Calculated properties

Crystal & Symmetry & Case & Theory & Remark & Result \\
\hline
a-SiO2 (4.1 OH/nm²) & - & band of the O-H stretch of hydrogen-bonded OH bonded to Si (the highest in wavenumber of 3 such; one mode per cell) at the reacting site before the step O-H* + (O)2Hf(NEtMe)2* → (O)3Hf(NEtMe)* + HNEtMe (earlier: Hf(NEtMe)4 binds at O-H and loses NEtMe as HNEtMe, then the grafted group loses NEtMe as HNEtMe to another O-H), 1.5 nm² cell & rev-vdW-DF2 & not checked against measurements; one small patch, and a learned potential made the glass & infrared intensity (per cell, field normal to the surface) 3.5 km/mol \\
4H-SiC & P63mc & P on C's site next to a vacancy of C, on the hexagonal site of C and the quasi-cubic site of C, net spin 1 μB at charge +2 and 0 μB at charge +1, in a metastable form at charge +2 & r2SCAN & such energies were too low in their lab check & vertical emission energy if radiative (electron capture at charge +2) 1.38 eV; vertical photoionization energy (electron release from charge +1) 2.49 eV; vertical emission energy if radiative (hole capture at charge +1) 0.12 eV; vertical photoionization energy (hole release from charge +2) 1.23 eV \\
one Au atom adsorbed on the Cu(100) slab with an applied equibiaxial tensile strain of 1.5% & - & - & transition-state theory on PBEsol with r2SCAN+rVV10's prefactor & not checked against measurements; the prefactor is assumed, and may be tenfold off & rate per path of exchange with a surface atom (25 °C) 0.080 s⁻¹; rate per path of exchange with a surface atom (100 °C) 40 s⁻¹; rate per path of exchange with a surface atom (250 °C) 47000 s⁻¹; rate per path of exchange with a surface atom (400 °C) 2.4e+06 s⁻¹ \\
reaction Al(CH3)2Cl* → Al(CH3)2* + Cl* on Al/Sc-terminated Al3Sc(111) precovered with 2.5 (MeCp) per nm² & - & 2.03 nm² cell & harmonic transition-state theory on rev-vdW-DF2 & this method missed its lab check on clean surfaces' barriers; the surface itself rearranges; the layer rearranges into a higher form than its reference, and a lower one may exist; may include a further rebuilding of the surface; may be too fast, as any rise to the separated fragments isn't counted & log10 of the forward rate constant in s⁻¹ (200 °C) 8.9; log10 of the forward rate constant in s⁻¹ (300 °C) 9.5; log10 of the forward rate constant in s⁻¹ (400 °C) 9.9; log10 of the reaction probability per collision from the gas (300 °C, if the layer doesn't block it) -1.6 \\
amorphous In-Ga-Zn-O (In:Ga:Zn = 3:2:1) & - & In atom (bonded to 5 O; 3.02 Å from the defect) at interstitial H (charge +1; as a hydroxyl; nearest metals Ga at 2.2 Å, Ga at 2.4 Å, Zn at 2.5 Å, In at 3.0 Å and In at 3.0 Å) & r2SCAN & such values missed their lab check, which had only other elements; a learned potential made the glass & quadrupole coupling C_Q of ¹¹⁵In 239 MHz; field-gradient asymmetry η 0.16 \\
bare ZrN(100) & - & ordered monolayer of the phosphonic acid C8H19O3P (R-PO(OH)2 → RPO3H* + ½ H2, R = octyl), 4.77 molecules per nm², 1 per cell & rev-vdW-DF2 & - & number of gauche bonds in the tails 0 per cell; mean number of bonds to the surface 2 per molecule; mean bond length from the molecule's O to the surface's Zr 2.20 Å \\
low-density amorphous InGaZnO4 (4.75 g/cm³) & - & O atom (neighbours Zn at 1.98 Å (which has 4 O), Zn at 2.06 Å (5 O), In at 2.10 Å (5 O), In at 2.16 Å (5 O)), defect-free, quenched sample 6, 1 eV broadening, energy scale calibrated to ZnO's measured peak & r2SCAN with half a core hole & not checked against measurements; a learned potential made the glass & peak cross-section of the O K-edge absorption (1st of 3 peaks) 1.03 Mb; peak cross-section of the O K-edge absorption (2nd of 3 peaks) 0.82 Mb; peak cross-section of the O K-edge absorption (3rd of 3 peaks) 0.76 Mb \\
reaction Ru(tmm)(CO)3* → Ru(CO)3* + tmm* on Ru(10-15) precovered with 8.9 NH per nm² & - & 1.69 nm² cell, tmm: trimethylenemethane & rev-vdW-DF2 & this method missed its lab check on clean surfaces' barriers; no saddle, as the path falls straight to the products & energy of the proposed path's top above the adsorbed reactant 0.03 eV; energy of the proposed path's top relative to the gas-phase reactant -1.93 eV \\
bare Rh(111) surface & - & band of the Al-C stretch of CH3 bonded to Al (mixed with the rock of CH3 bonded to Al; one mode per cell) at the reacting site after the step AlMe3 → AlMe2* + Me*, 1.0 nm² cell & r2SCAN+rVV10 & such values missed their lab check in r2SCAN+rVV10; the product may have lower forms & harmonic wavenumber 677 cm-1; harmonic wavenumber with D in place of H 623 cm-1 \\
pristine Co(0001) & - & ordered monolayer of the thiol C12H10S (R-SH → RS* + ½ H2, R = biphenyl-4-yl), 3.81 molecules per nm², 2 per cell & BEEF-vdW on rev-vdW-DF2 geometries & this kind of calculation missed its lab check; such changes were mostly too negative & change in work function on coating -1.27 eV \\
4-atom magnesium nucleus on the clean MgO(100) surface & - & unreacted with the surface & rev-vdW-DF2 & the same calculation in r2SCAN+rVV10 missed its lab check; a larger cell may hold a lower, longer shape & energy of the heaped or upright form less the flat-lying form -0.43 eV \\
orthorhombic ordered Mg0.5Zn0.5O & Pmc2_1, no. 26 & Er-on-Mg substitution, an ordered alloy, with the pure elements as reservoirs & HSE06 & the guest's 4f shell is frozen; not checked against measurements & formation energy with Fermi level in mid gap -2.24 eV; most stable charge with Fermi level in mid gap 1 e; formation energy with Fermi level at valence band top (charge +1) -4.17 eV \\
Al(C2H5)2Cl/Al3Ta(110) (Al-terminated) & - & - & rev-vdW-DF2 & this method missed its lab check on binding energies; some starts fell apart, so it may be short-lived & harmonic free energy of adsorption at 10 Pa (300 °C) -0.03 eV; harmonic free energy of adsorption at 10 Pa (400 °C) 0.25 eV \\
(0001) face of beta-Si3N4 carrying 6.0 NH2 sites and 6.0 NH sites per nm² & - & loss peak (mostly the antisymmetric C-H stretch of CH3 bonded to N; the higher in wavenumber of 2 such) in the infrared difference spectrum (after less before, reacting groups only, field normal to the surface, 20 cm-1 line width) of the step N-Hf(NH2)(NMe2)2* + NH3 → N-Hf(NH2)2(NMe2)* + HNMe2 (earlier: Hf(NMe2)4 binds at N-H and loses NMe2 as HNMe2, then NH3 replaces the grafted group's NMe2 with NH2, releasing HNMe2), 1.5 nm² cell & r2SCAN+rVV10 & such values missed their lab check in r2SCAN+rVV10; the product may have lower forms & harmonic wavenumber 2959 cm-1 \\
hexagonal La2O3 & P-3m1 & Y on La's site next to Zr on La's site, charge 0, spin 1/2, about Cs symmetry, nucleus: La with 7 O at 2.34 to 2.77 Å, 6.46 Å from the atom with the most spin, mean of 2 alike & r2SCAN on HSE06 geometries & this charge is never the stable one; the isotropic part lacks core polarization & isotropic ¹³⁹La hyperfine coupling a 15.4 MHz; axial ¹³⁹La hyperfine coupling b (A∥ = a + 2b) -0.33 MHz \\
amorphous In-Ga-Zn-O (In:Ga:Zn = 4:1:1) & - & O atom (neighbours Ga at 1.85 Å (which has 4 O), In at 2.02 Å (5 O), In at 2.09 Å (5 O)), defect-free, quenched sample 6, rearranged to a lower form, 1 eV broadening, energy scale calibrated to ZnO's measured peak & r2SCAN with a full core hole & not checked against measurements; a learned potential made the glass & peak cross-section of the O K-edge absorption (1st of 3 peaks) 0.79 Mb; peak cross-section of the O K-edge absorption (2nd of 3 peaks) 0.98 Mb; peak cross-section of the O K-edge absorption (3rd of 3 peaks) 0.31 Mb \\
PtAl2 & Fm-3m & Zr on Al's site & RPBE on r2SCAN geometries & not checked against measurements & solution energy (against bulk Zr and bulk Al) 0.45 eV \\
wurtzite gallium nitride & - & Ge–Li defect pair (Ge_Ga–Li_Ga), charge 0, spin 1/2, about Cs symmetry & DD-PBE0 on HSE06 geometries & - & net spin on all the Ga atoms -0.01 electrons; net spin on all the Ge atoms 0.00 electrons; net spin on all the Li atoms 0.02 electrons; net spin on all the N atoms 0.99 electrons \\
rutile tin dioxide & - & N-on-O substitution, net spin 2 μB at charge +3 and 1 μB at charge +2 & HISS & it has rearranged away from the named sites; one charge is never the lowest (negative U); this method missed its lab check & transition level above valence band (+3/+2) 1.34 eV; transition level below conduction band (+3/+2) 2.71 eV \\
gas-phase dissociative ionization e⁻ + WCl5(OtBu) → WCl4(OtBu)⁺ + Cl + 2 e⁻ & - & - & PBE0-D3(BJ)//ωB97X-D3(BJ) & not checked against measurements & thermochemical threshold energy at 0 K 10.07 eV \\
ordered Hf0.5Zr0.5O2 & Pc, no. 7 & La–W defect pair (La_Zr–W_Hf), polar orthorhombic phase, Hf and Zr in alternate (001) planes, charge 0, spin 1/2, about C1 symmetry, nucleus: W with 7 O at 1.85 to 2.28 Å, part of the defect and with the most spin & PBEsol on HSE06 geometries & - & net spin on the atom (in its Voronoi cell) 0.679 electrons \\
reaction Ni(EtCp)2(g) + 5 CH3CH(CH3)OH(g) → Ni(s) + 5 CH3C(CH3)O(g) + 7 C2H4(g) & - & - & optB88-vdW//rev-vdW-DF2 & this method missed its lab check, putting depositions too far uphill & electronic reaction energy 4.61 eV; reaction free energy with each gas at 1 bar (200 °C) -1.17 eV; reaction free energy with each gas at 1 bar (300 °C) -2.23 eV; reaction free energy with each gas at 1 bar (400 °C) -3.27 eV \\
tetragonal iridium oxide (IrO2) & P4_2/mnm, no. 136 & Be-on-Ir substitution, rich limits set by the pure elements or spontaneous vacancies, ignoring other compounds & RPBE on r2SCAN geometries & not checked against measurements & solution energy (Ir-rich, Be from bulk Be) -2.59 eV; solution energy (O-rich, Be from bulk Be) -4.42 eV \\
bare Si(111) reconstructed 2×2 with adatoms and rest atoms & - & surface Si atom (bonded to 3 Si, and to O of the adsorbate; 1.1 Å below the adsorbate-free surface's top heavy atom) beside reacted MoO2Cl2 (split into ClMoO2 (on Si) and Cl (on Si)), coverage 0.65 per nm² & PBEsol ΔSCF on r2SCAN+rVV10 geometries & its lab check passed, but had no case like this; the real surface's full reconstruction is left out; other products may be lower; less sure, as electrons probably drifted into a level that the hole pulls down & core-level Si 2p3/2 binding energy (from the vacuum level of the adsorbate-free surface, calibrated to one measured line) 105.02 eV; core-level Si 2p3/2 binding-energy shift (relative to the substrate's own line) 0.80 eV \\
zinc-blende gallium phosphide & - & Mg–N defect pair (Mg_Ga–N_P), charge -1, C3v symmetry, local vibrational mode: the highest of 3, 2-fold degenerate & r2SCAN & - & share of the mode's kinetic energy (on the defect's N) 0.92 \\
gas-phase reaction Cu(C5H7O2)2 + NH2 → Cu(CH3C(O)CHC(CH2)O)(C5H7O2) + NH3 & - & acac: acetylacetonate & r2SCAN-D4//ωB97X-D3(BJ) & the same calculation in ωB97M-V missed its lab check on activation energies & activation enthalpy at 298 K (from separated reactants, triplet path) 1.9 kJ/mol \\
cubic yttria & - & Ge–N defect pair (Ge_Y–N_O), charge +1, spin 1/2, on the Y site with 6 O at a mean 2.28 Å, about C1 symmetry, nucleus: Y with 5 O at 2.18 to 2.34 Å and 1 N at 2.61 Å, 2.61 Å from the atom with the most spin & PBEsol on HSE06 geometries & the isotropic part lacks core polarization & isotropic ⁸⁹Y hyperfine coupling a 0.00 MHz; axial ⁸⁹Y hyperfine coupling b (A∥ = a + 2b) -2.24 MHz \\
the gas-phase protolysis Ti(CH3)2Cp2 + HCOOH → Ti(HCOO)(CH3)Cp2 + CH4 & - & - & PW6B95-D3(BJ)//ωB97X-D3(BJ) & the same calculation in ωB97M-V missed its lab check on activation energies & activation enthalpy at 298 K (from separated reactants, singlet path) 27.7 kJ/mol \\
the reaction Ir(CH2CHCHCH2)(Cp)* + O* → Ir(cyclo[CCHCHCHCH])(CH2CHCHCH2)* + OH* on Ir(111) & - & - & harmonic transition-state theory on optB88-vdW//rev-vdW-DF2 & the same calculation in rev-vdW-DF2 missed its lab check on barriers; an adsorbate's ring lies on the surface, and has nearly left its metal; a lower path, on which other bonds change too, may exist & log10 of the backward rate constant in s⁻¹ (300 °C, per site at unit coverages) -15.0 \\
the aqueous half-reaction [Cu(C2H3O3)(H2O)4]⁺ + e⁻ ⇌ [Cu(C2H3O3)(H2O)] + 3 H2O & - & ligand, in any protonation state: glycolate & LC-ωPBE-D3(BJ)/SMD//B3LYP-D4 with no outer waters and a literature proton hydration energy & the same calculation in ωB97M-V/SMD missed its lab check; the method's mean absolute error on like measurements is 0.44 V & standard reduction potential vs SHE 0.63 V \\
gaseous AlMe2(NCO) & - & name: (isocyanato)dimethylaluminium & binary-encounter-Bethe (BEB) theory on G0W0 levels//ωB97X-D3(BJ) & not checked against measurements & electron energy at the peak of the ionization cross section 76 eV \\
SiH3CH3* → SiH2CH3* + H* on Si-precovered Co/Si-terminated CoSi(100) (13.7 Si/nm²) & - & 1.17 nm² cell & harmonic transition-state theory on r2SCAN+rVV10//rev-vdW-DF2 & the same calculation in rev-vdW-DF2 missed its lab check on clean surfaces' barriers; the slab's lower magnetic state isn't used & log10 of the forward rate constant in s⁻¹ (200 °C) 5.8; log10 of the forward rate constant in s⁻¹ (300 °C) 6.8; log10 of the forward rate constant in s⁻¹ (400 °C) 7.5; log10 of the backward rate constant in s⁻¹ (300 °C, per site at unit coverages) -1.4; log10 of the reaction probability per collision from the gas (300 °C) -5.2 \\